Computed values

Calculations on the (11-20) MgHgZn2S4 surface (R3m) (slab thickness = 9.8 Å) with HSEsol yield a calculated energy band gap of 2.6 eV. With PBEsol, we obtain for the (110) Ag2BiSbSe4 surface (Imma) (slab thickness = 8.6 Å) a surface energy γ of 0.3 J/m². Calculations on La2Ni3Ge (P-6m2) with PBEsol yield a ΔEf of -0.5 eV atom⁻¹. With HSE06, we obtain for Pb substituting for Al (next to 6 Al, 5 Pt and 2 Rh) in RhPt3Al4 (R3) (1 in 16) a density of states within about 0.4 eV of the Fermi energy of 0.340 states/eV per atom. Calculations on a P dopant on an O site (site 3 of 4) in Ba2WO5 (Pnma) (1 of 20 replaced) with r2SCAN yield an energy of substitution of 6.7 eV. Calculations on the (110) BaSrAgBi surface (F-43m) (slab thickness = 8.6 Å) with HSE06 yield a CBM depth below vacuum of 2.8 eV. Calculations on a neutral Mo vacancy (14-fold site) in TaMo (P4/nmm) (32-atom cell, Ta-rich) with r2SCAN yield a formation energy of 3.7 eV. Calculations on the (010) surface of SrCuMnSe3 (P21/m) (7.8 Å film) with HISS yield a magnetic moment per atom of 0.7 μ_B/atom. With HSE06, we obtain for a slab cut parallel to the (001) plane of Y2PtSi (film thickness ~7 Å, plane indexed on the ordered lattice) an E_vac − EF of 2.5 eV. With PBEsol, we obtain for the (11-20) AcCuF6 surface (R-3m) (slab thickness = 3.6 Å) a largest single-site spin moment (m_max) of 1.054 μB. Calculations on MgBeSi2As3P (P1) with r2SCAN yield a polycrystalline shear wave velocity of 3.617 km s⁻¹ and an elastic Debye temperature θD of 436.9 K. Calculations on a Cr dopant on a vanadium site in Rb2VCl5Br (I4mm) (1 of 4 replaced) with PBEsol yield an energy of substitution of 0.9 eV.